{"formula": "InGaZnO4 (amorphous, quench rate = 270 K/ps)", "case": "O atom (bonded to 1 In and 2 Ga; 3.98 Å from the defect) at interstitial H (charge -1; as a hydroxyl; nearest metals Ga at 2.5 Å, Ga at 2.6 Å, Zn at 2.6 Å, In at 2.7 Å and Ga at 2.8 Å)", "xc": "LAK on r²SCAN geometries", "remark": "such values missed their lab check; a learned potential made the glass; it may ionize in a larger cell; metals trap two of the electrons, and in HSE06 such forms are almost never as stable as charge +1; includes a lasting rearrangement of the glass; the sign means little, as η is near 1", "C_Q (e²qQ/h) of ¹⁷O [MHz]": -4.78}